formula & space group & case & functional & remark & result \\
\hline
PtSi$_3$P$_2$ & P1, triclinic & hole-type charge carriers & HSE06 + spin-orbit coupling & - & Seebeck coefficient at 300 K and a carrier concentration of 1e+18 cm⁻³ 434 μV K⁻¹; Seebeck coefficient at 300 K and a carrier concentration of 1e+19 cm⁻³ 250 μV K⁻¹; Seebeck coefficient at 300 K and a carrier concentration of 1e+20 cm⁻³ 119 μV K⁻¹; Seebeck coefficient at 300 K and a carrier concentration of 1e+21 cm⁻³ 40 μV K⁻¹ \\
CuAu-ordered InCuTe$_2$ & - & hole-type charge carriers & r2SCAN + spin-orbit coupling & The undoped crystal's own electrons and holes change the coefficient by 10 μV/K or more up to 10¹⁸ per cm³ at 300 K, up to 10¹⁹ at 600 K and up to 10²⁰ at 900 K, and the second set's often at heavier doping and lower temperature too. Those values, of which some even have their sign reversed, hang on the gap, and on giving electrons and holes the same relaxation time. r2SCAN usually makes a gap too narrow. HSE06 gives these bands a gap of 0.63 eV & Seebeck coefficient at 300 K and a carrier concentration of 1e+18 cm⁻³ 409 μV K⁻¹; Seebeck coefficient at 300 K and a carrier concentration of 1e+19 cm⁻³ 250 μV K⁻¹; Seebeck coefficient at 300 K and a carrier concentration of 1e+20 cm⁻³ 96 μV K⁻¹; Seebeck coefficient at 300 K and a carrier concentration of 1e+21 cm⁻³ 33 μV K⁻¹ \\
Sb$_2$TeS$_2$ & R$\bar{3}$m, rhombohedral & electrons as charge carriers & r2SCAN + spin-orbit coupling & The undoped crystal's own electrons and holes change the coefficient by 10 μV/K or more up to 10¹⁹ per cm³ at 900 K, and the second set's often at heavier doping and lower temperature too. Those values hang on the gap, and on giving electrons and holes the same relaxation time. r2SCAN usually makes a gap too narrow. HSE06 gives these bands a gap of 1.08 eV & Seebeck coefficient at 300 K and a carrier concentration of 1e+18 cm⁻³ -473 μV K⁻¹; Seebeck coefficient at 300 K and a carrier concentration of 1e+19 cm⁻³ -280 μV K⁻¹; Seebeck coefficient at 300 K and a carrier concentration of 1e+20 cm⁻³ -117 μV K⁻¹; Seebeck coefficient at 300 K and a carrier concentration of 1e+21 cm⁻³ -51 μV K⁻¹ \\
HfSc$_2$S$_5$ & Cmcm, orthorhombic & hole-type charge carriers & HSE06 + spin-orbit coupling & - & Seebeck coefficient at 300 K and a carrier concentration of 1e+18 cm⁻³ 458 μV K⁻¹; Seebeck coefficient at 300 K and a carrier concentration of 1e+19 cm⁻³ 264 μV K⁻¹; Seebeck coefficient at 300 K and a carrier concentration of 1e+20 cm⁻³ 101 μV K⁻¹; Seebeck coefficient at 300 K and a carrier concentration of 1e+21 cm⁻³ 31 μV K⁻¹ \\
CdCsBr$_3$ & P6$_3$/mmc, hexagonal & electrons as charge carriers & HSE06 + spin-orbit coupling & - & Seebeck coefficient at 300 K and a carrier concentration of 1e+18 cm⁻³ -352 μV K⁻¹; Seebeck coefficient at 300 K and a carrier concentration of 1e+19 cm⁻³ -168 μV K⁻¹; Seebeck coefficient at 300 K and a carrier concentration of 1e+20 cm⁻³ -47 μV K⁻¹ \\
Cd(CH$_4$N$_2$S)$_2$(SCN)$_2$·2H$_2$O & P$\bar{1}$, triclinic & hole-type charge carriers & r2SCAN + spin-orbit coupling & The holes are so heavy that they may hop rather than move in bands, which the calculation assumes & Seebeck coefficient at 300 K and a carrier concentration of 1e+18 cm⁻³ 695 μV K⁻¹; Seebeck coefficient at 300 K and a carrier concentration of 1e+19 cm⁻³ 496 μV K⁻¹; Seebeck coefficient at 300 K and a carrier concentration of 1e+20 cm⁻³ 298 μV K⁻¹; Seebeck coefficient at 300 K and a carrier concentration of 1e+21 cm⁻³ 103 μV K⁻¹ \\
AuLaO & P4/nmm, tetragonal & hole-type charge carriers & r2SCAN + spin-orbit coupling & The undoped crystal's own electrons and holes change the coefficient by 10 μV/K or more up to 10¹⁹ per cm³ at 600 K and up to 10²⁰ at 900 K, and the second set's often at heavier doping and lower temperature too. Those values, of which some even have their sign reversed, hang on the gap, and on giving electrons and holes the same relaxation time. r2SCAN usually makes a gap too narrow. HSE06 gives these bands a gap of 0.34 eV & Seebeck coefficient at 300 K and a carrier concentration of 1e+18 cm⁻³ 511 μV K⁻¹; Seebeck coefficient at 300 K and a carrier concentration of 1e+19 cm⁻³ 314 μV K⁻¹; Seebeck coefficient at 300 K and a carrier concentration of 1e+20 cm⁻³ 132 μV K⁻¹; Seebeck coefficient at 300 K and a carrier concentration of 1e+21 cm⁻³ 70 μV K⁻¹ \\
In$_8$PtO$_8$ & Fm$\bar{3}$m, cubic & hole-type charge carriers & r2SCAN + spin-orbit coupling & The undoped crystal's own electrons and holes change the coefficient by 10 μV/K or more up to 10¹⁸ per cm³ at 900 K, and the second set's often at heavier doping and lower temperature too. Those values hang on the gap, and on giving electrons and holes the same relaxation time. r2SCAN usually makes a gap too narrow. HSE06 gives these bands a gap of 1.66 eV & Seebeck coefficient at 300 K and a carrier concentration of 1e+18 cm⁻³ 752 μV K⁻¹; Seebeck coefficient at 300 K and a carrier concentration of 1e+19 cm⁻³ 554 μV K⁻¹; Seebeck coefficient at 300 K and a carrier concentration of 1e+20 cm⁻³ 356 μV K⁻¹; Seebeck coefficient at 300 K and a carrier concentration of 1e+21 cm⁻³ 161 μV K⁻¹ \\
Sn$_2$InBr$_5$ & I4/mcm, tetragonal & electrons as charge carriers & HSE06 + spin-orbit coupling & - & Seebeck coefficient at 300 K and a carrier concentration of 1e+18 cm⁻³ -490 μV K⁻¹; Seebeck coefficient at 300 K and a carrier concentration of 1e+19 cm⁻³ -293 μV K⁻¹; Seebeck coefficient at 300 K and a carrier concentration of 1e+20 cm⁻³ -106 μV K⁻¹; Seebeck coefficient at 300 K and a carrier concentration of 1e+21 cm⁻³ -45 μV K⁻¹ \\
Na2Mg(SeO4)2·2H2O & P-1 & electrons & HSE06 + spin-orbit coupling & - & Seebeck coefficient at 300 K and a carrier concentration of 1e+18 cm⁻³ -411 μV K⁻¹; Seebeck coefficient at 300 K and a carrier concentration of 1e+19 cm⁻³ -220 μV K⁻¹; Seebeck coefficient at 300 K and a carrier concentration of 1e+20 cm⁻³ -71 μV K⁻¹ \\
Bi2Ga4O9 & Pbam & electrons & r2SCAN + spin-orbit coupling & - & Seebeck coefficient at 300 K and a carrier concentration of 1e+18 cm⁻³ -464 μV K⁻¹; Seebeck coefficient at 300 K and a carrier concentration of 1e+19 cm⁻³ -270 μV K⁻¹; Seebeck coefficient at 300 K and a carrier concentration of 1e+20 cm⁻³ -105 μV K⁻¹; Seebeck coefficient at 300 K and a carrier concentration of 1e+21 cm⁻³ -31 μV K⁻¹ \\
SnGaF$_5$ & C2/c, monoclinic & hole-type charge carriers & r2SCAN + spin-orbit coupling & - & Seebeck coefficient at 300 K and a carrier concentration of 1e+18 cm⁻³ 771 μV K⁻¹; Seebeck coefficient at 300 K and a carrier concentration of 1e+19 cm⁻³ 573 μV K⁻¹; Seebeck coefficient at 300 K and a carrier concentration of 1e+20 cm⁻³ 374 μV K⁻¹; Seebeck coefficient at 300 K and a carrier concentration of 1e+21 cm⁻³ 171 μV K⁻¹ \\
MoW$_3$S$_8$ & P$\bar{6}$m2, hexagonal & electrons as charge carriers & r2SCAN + spin-orbit coupling & The undoped crystal's own electrons and holes change the coefficient by 10 μV/K or more up to 10¹⁸ per cm³ at 900 K, and the second set's often at heavier doping and lower temperature too. Those values hang on the gap, and on giving electrons and holes the same relaxation time. r2SCAN usually makes a gap too narrow & Seebeck coefficient at 300 K and a carrier concentration of 1e+18 cm⁻³ -503 μV K⁻¹; Seebeck coefficient at 300 K and a carrier concentration of 1e+19 cm⁻³ -307 μV K⁻¹; Seebeck coefficient at 300 K and a carrier concentration of 1e+20 cm⁻³ -139 μV K⁻¹; Seebeck coefficient at 300 K and a carrier concentration of 1e+21 cm⁻³ -56 μV K⁻¹ \\
ScY$_5$N$_6$ & C2/m, monoclinic & electrons as charge carriers & r2SCAN + spin-orbit coupling & The undoped crystal's own electrons and holes change the coefficient by 10 μV/K or more up to 10¹⁸ per cm³ at 600 K and up to 10¹⁹ at 900 K, and the second set's often at heavier doping and lower temperature too. Those values hang on the gap, and on giving electrons and holes the same relaxation time. r2SCAN usually makes a gap too narrow. HSE06 gives these bands a gap of 1.05 eV & Seebeck coefficient at 300 K and a carrier concentration of 1e+18 cm⁻³ -439 μV K⁻¹; Seebeck coefficient at 300 K and a carrier concentration of 1e+19 cm⁻³ -246 μV K⁻¹; Seebeck coefficient at 300 K and a carrier concentration of 1e+20 cm⁻³ -89 μV K⁻¹; Seebeck coefficient at 300 K and a carrier concentration of 1e+21 cm⁻³ -21 μV K⁻¹ \\
Sc$_2$Te$_3$ & R$\bar{3}$, rhombohedral & hole-type charge carriers & r2SCAN + spin-orbit coupling & The undoped crystal's own electrons and holes change the coefficient by 10 μV/K or more up to 10¹⁸ per cm³ at 300 K, up to 10¹⁹ at 600 K and up to 10²⁰ at 900 K, and the second set's often at heavier doping and lower temperature too. Those values hang on the gap, and on giving electrons and holes the same relaxation time. r2SCAN usually makes a gap too narrow. HSE06 gives these bands a gap of 0.56 eV & Seebeck coefficient at 300 K and a carrier concentration of 1e+18 cm⁻³ 273 μV K⁻¹; Seebeck coefficient at 300 K and a carrier concentration of 1e+19 cm⁻³ 159 μV K⁻¹; Seebeck coefficient at 300 K and a carrier concentration of 1e+20 cm⁻³ 52 μV K⁻¹ \\
SrY2F8 & C2/m & electrons & HSE06 + spin-orbit coupling & - & Seebeck coefficient at 300 K and a carrier concentration of 1e+18 cm⁻³ -475 μV K⁻¹; Seebeck coefficient at 300 K and a carrier concentration of 1e+19 cm⁻³ -280 μV K⁻¹; Seebeck coefficient at 300 K and a carrier concentration of 1e+20 cm⁻³ -112 μV K⁻¹; Seebeck coefficient at 300 K and a carrier concentration of 1e+21 cm⁻³ -29 μV K⁻¹ \\
AuSr$_2$P & P2$_1$/m, monoclinic & hole-type charge carriers & r2SCAN + spin-orbit coupling & The undoped crystal's own electrons and holes change the coefficient by 10 μV/K or more up to 10¹⁹ per cm³ at 900 K, and the second set's often at heavier doping and lower temperature too. Those values hang on the gap, and on giving electrons and holes the same relaxation time. r2SCAN usually makes a gap too narrow. HSE06 gives these bands a gap of 1.18 eV & Seebeck coefficient at 300 K and a carrier concentration of 1e+18 cm⁻³ 560 μV K⁻¹; Seebeck coefficient at 300 K and a carrier concentration of 1e+19 cm⁻³ 365 μV K⁻¹; Seebeck coefficient at 300 K and a carrier concentration of 1e+20 cm⁻³ 193 μV K⁻¹; Seebeck coefficient at 300 K and a carrier concentration of 1e+21 cm⁻³ 96 μV K⁻¹ \\
CsSH & I4/m & electrons & r2SCAN + spin-orbit coupling & - & Seebeck coefficient at 300 K and a carrier concentration of 1e+18 cm⁻³ -446 μV K⁻¹; Seebeck coefficient at 300 K and a carrier concentration of 1e+19 cm⁻³ -252 μV K⁻¹; Seebeck coefficient at 300 K and a carrier concentration of 1e+20 cm⁻³ -93 μV K⁻¹; Seebeck coefficient at 300 K and a carrier concentration of 1e+21 cm⁻³ -34 μV K⁻¹ \\
TaGaCaO$_5$ & C2/c, monoclinic & hole-type charge carriers & HSE06 + spin-orbit coupling & - & Seebeck coefficient at 300 K and a carrier concentration of 1e+18 cm⁻³ 695 μV K⁻¹; Seebeck coefficient at 300 K and a carrier concentration of 1e+19 cm⁻³ 497 μV K⁻¹; Seebeck coefficient at 300 K and a carrier concentration of 1e+20 cm⁻³ 301 μV K⁻¹; Seebeck coefficient at 300 K and a carrier concentration of 1e+21 cm⁻³ 124 μV K⁻¹ \\
MgGeO$_3$ & P2$_1$/m, monoclinic & electrons as charge carriers & HSE06 + spin-orbit coupling & - & Seebeck coefficient at 300 K and a carrier concentration of 1e+18 cm⁻³ -373 μV K⁻¹; Seebeck coefficient at 300 K and a carrier concentration of 1e+19 cm⁻³ -186 μV K⁻¹; Seebeck coefficient at 300 K and a carrier concentration of 1e+20 cm⁻³ -55 μV K⁻¹ \\
Ti$_2$CaSrO$_6$ & Pmc2$_1$, orthorhombic & hole-type charge carriers & r2SCAN + spin-orbit coupling & - & Seebeck coefficient at 300 K and a carrier concentration of 1e+18 cm⁻³ 758 μV K⁻¹; Seebeck coefficient at 300 K and a carrier concentration of 1e+19 cm⁻³ 560 μV K⁻¹; Seebeck coefficient at 300 K and a carrier concentration of 1e+20 cm⁻³ 364 μV K⁻¹; Seebeck coefficient at 300 K and a carrier concentration of 1e+21 cm⁻³ 178 μV K⁻¹ \\
CaZn2As2 & P-3m1 & holes & r2SCAN + spin-orbit coupling & The undoped crystal's own electrons and holes change the coefficient by 10 μV/K or more up to 10¹⁸ per cm³ at 900 K, and the second set's often at heavier doping and lower temperature too. Those values hang on the gap, and on giving electrons and holes the same relaxation time. r2SCAN usually makes a gap too narrow. HSE06 gives these bands a gap of 1.18 eV & Seebeck coefficient at 300 K and a carrier concentration of 1e+18 cm⁻³ 370 μV K⁻¹; Seebeck coefficient at 300 K and a carrier concentration of 1e+19 cm⁻³ 200 μV K⁻¹; Seebeck coefficient at 300 K and a carrier concentration of 1e+20 cm⁻³ 78 μV K⁻¹; Seebeck coefficient at 300 K and a carrier concentration of 1e+21 cm⁻³ 30 μV K⁻¹ \\
InAgTe$_2$ & P$\bar{4}$m2, tetragonal & hole-type charge carriers & HSE06 + spin-orbit coupling & - & Seebeck coefficient at 300 K and a carrier concentration of 1e+18 cm⁻³ 380 μV K⁻¹; Seebeck coefficient at 300 K and a carrier concentration of 1e+19 cm⁻³ 213 μV K⁻¹; Seebeck coefficient at 300 K and a carrier concentration of 1e+20 cm⁻³ 94 μV K⁻¹; Seebeck coefficient at 300 K and a carrier concentration of 1e+21 cm⁻³ 31 μV K⁻¹ \\
CaSr$_2$P$_2$ & Cmc2$_1$, orthorhombic & electrons as charge carriers & r2SCAN + spin-orbit coupling & - & Seebeck coefficient at 300 K and a carrier concentration of 1e+18 cm⁻³ -409 μV K⁻¹; Seebeck coefficient at 300 K and a carrier concentration of 1e+19 cm⁻³ -218 μV K⁻¹; Seebeck coefficient at 300 K and a carrier concentration of 1e+20 cm⁻³ -74 μV K⁻¹; Seebeck coefficient at 300 K and a carrier concentration of 1e+21 cm⁻³ -46 μV K⁻¹ \\
Y$_2$BaS$_4$ & Pnma, orthorhombic & hole-type charge carriers & r2SCAN + spin-orbit coupling & - & Seebeck coefficient at 300 K and a carrier concentration of 1e+18 cm⁻³ 515 μV K⁻¹; Seebeck coefficient at 300 K and a carrier concentration of 1e+19 cm⁻³ 318 μV K⁻¹; Seebeck coefficient at 300 K and a carrier concentration of 1e+20 cm⁻³ 139 μV K⁻¹; Seebeck coefficient at 300 K and a carrier concentration of 1e+21 cm⁻³ 44 μV K⁻¹ \\
CaHfB$_2$O$_6$ & R$\bar{3}$, rhombohedral & hole-type charge carriers & HSE06 + spin-orbit coupling & - & Seebeck coefficient at 300 K and a carrier concentration of 1e+18 cm⁻³ 699 μV K⁻¹; Seebeck coefficient at 300 K and a carrier concentration of 1e+19 cm⁻³ 501 μV K⁻¹; Seebeck coefficient at 300 K and a carrier concentration of 1e+20 cm⁻³ 307 μV K⁻¹; Seebeck coefficient at 300 K and a carrier concentration of 1e+21 cm⁻³ 139 μV K⁻¹ \\
SnBe$_2$GeAs$_4$ & I$\bar{4}$, tetragonal & hole-type charge carriers & r2SCAN + spin-orbit coupling & The undoped crystal's own electrons and holes change the coefficient by 10 μV/K or more up to 10¹⁸ per cm³ at 900 K, and the second set's often at heavier doping and lower temperature too. Those values hang on the gap, and on giving electrons and holes the same relaxation time. r2SCAN usually makes a gap too narrow. HSE06 gives these bands a gap of 1.19 eV & Seebeck coefficient at 300 K and a carrier concentration of 1e+18 cm⁻³ 384 μV K⁻¹; Seebeck coefficient at 300 K and a carrier concentration of 1e+19 cm⁻³ 216 μV K⁻¹; Seebeck coefficient at 300 K and a carrier concentration of 1e+20 cm⁻³ 95 μV K⁻¹; Seebeck coefficient at 300 K and a carrier concentration of 1e+21 cm⁻³ 35 μV K⁻¹ \\
NdO$_2$H$_2$Cl & P2$_1$/m, monoclinic & electrons as charge carriers & hybrid DFT (HSE06) & - & Seebeck coefficient at 300 K and a carrier concentration of 1e+18 cm⁻³ -479 μV K⁻¹; Seebeck coefficient at 300 K and a carrier concentration of 1e+19 cm⁻³ -285 μV K⁻¹; Seebeck coefficient at 300 K and a carrier concentration of 1e+20 cm⁻³ -116 μV K⁻¹; Seebeck coefficient at 300 K and a carrier concentration of 1e+21 cm⁻³ -39 μV K⁻¹ \\
CuYSrSe$_3$ & Cmcm, orthorhombic & hole-type charge carriers & r2SCAN + spin-orbit coupling & - & Seebeck coefficient at 300 K and a carrier concentration of 1e+18 cm⁻³ 477 μV K⁻¹; Seebeck coefficient at 300 K and a carrier concentration of 1e+19 cm⁻³ 286 μV K⁻¹; Seebeck coefficient at 300 K and a carrier concentration of 1e+20 cm⁻³ 139 μV K⁻¹; Seebeck coefficient at 300 K and a carrier concentration of 1e+21 cm⁻³ 49 μV K⁻¹ \\
KH$_3$PO$_3$F & P2$_1$/c, monoclinic & electrons as charge carriers & r2SCAN + spin-orbit coupling & - & Seebeck coefficient at 300 K and a carrier concentration of 1e+18 cm⁻³ -658 μV K⁻¹; Seebeck coefficient at 300 K and a carrier concentration of 1e+19 cm⁻³ -460 μV K⁻¹; Seebeck coefficient at 300 K and a carrier concentration of 1e+20 cm⁻³ -263 μV K⁻¹; Seebeck coefficient at 300 K and a carrier concentration of 1e+21 cm⁻³ -87 μV K⁻¹ \\
AlGaAg$_2$O$_4$ & I$\bar{4}$, tetragonal & hole-type charge carriers & HSE06 + spin-orbit coupling & - & Seebeck coefficient at 300 K and a carrier concentration of 1e+18 cm⁻³ 770 μV K⁻¹; Seebeck coefficient at 300 K and a carrier concentration of 1e+19 cm⁻³ 572 μV K⁻¹; Seebeck coefficient at 300 K and a carrier concentration of 1e+20 cm⁻³ 374 μV K⁻¹; Seebeck coefficient at 300 K and a carrier concentration of 1e+21 cm⁻³ 179 μV K⁻¹ \\
Ag$_2$TeF$_6$ & P4$_2$/mnm, tetragonal & electrons as charge carriers & r2SCAN + spin-orbit coupling & - & Seebeck coefficient at 300 K and a carrier concentration of 1e+18 cm⁻³ -694 μV K⁻¹; Seebeck coefficient at 300 K and a carrier concentration of 1e+19 cm⁻³ -496 μV K⁻¹; Seebeck coefficient at 300 K and a carrier concentration of 1e+20 cm⁻³ -299 μV K⁻¹; Seebeck coefficient at 300 K and a carrier concentration of 1e+21 cm⁻³ -110 μV K⁻¹ \\